Calculated properties

According to GGA-PBEsol, VRuMn2 [P4/mmm] (remark: not the ground state) has a formation energy of 0.01 eV per atom. According to rSCAN, Ag3AlGa2S6 [P31c] (remark: doubtful: it includes the strain energy of another functional's geometry) has a formation energy of -0.63 eV per atom. At the MS-PBEl level, KTi2NbO6 [C2/m] (remark: doubtful: it includes the strain energy of another functional's geometry) shows a formation energy of -2.56 eV per atom. According to rSCAN, MgGa2SiO6 [R3] (remark: doubtful: it includes the strain energy of another functional's geometry) has a formation energy of -2.55 eV per atom. According to r²SCAN, Co7Au [Fm-3m] has a formation energy of 0.12 eV per atom. At the HSE level, In3BP4 [Amm2] shows a formation energy of -0.05 eV per atom. At the r²SCAN level, MoWCo3 [Cc] shows a formation energy of 0.25 eV per atom. At the MACE-MPA-0 (machine-learned potential) level, Ta3CrW2C3 [P3m1] shows a formation energy of -0.34 eV per atom. At the r²SCAN level, CsRb3Rh2Sb4 [Amm2] shows a formation energy of -0.45 eV per atom. At the HSE level, Mo4C3 [R-3m] shows a formation energy of 0.05 eV per atom. At the rSCAN level, ZnGeN2 [R-3m] (remark: doubtful: it includes the strain energy of another functional's geometry) shows a formation energy of 0.70 eV per atom. At the r²SCAN level, GeC [R3m] shows a formation energy of 0.31 eV per atom. According to OFR2, ZnHfF6 [P-31c] has a formation energy of -3.23 eV per atom. According to r²SCAN, Co3Ni3Pt2 [Pmmm] (remark: doubtful: it includes the strain energy of another functional's geometry) has a formation energy of -0.10 eV per atom. At the SevenNet-0 (machine-learned potential) level, ZnAuSb [P63mc] (remark: doubtful: it relaxed to a cell whose proportions differ from the given one's by over 8%) shows a formation energy of -0.11 eV per atom. According to TM, MgSiB4 [Cmmm] (remark: doubtful: it includes the strain energy of another functional's geometry) has a formation energy of 0.09 eV per atom.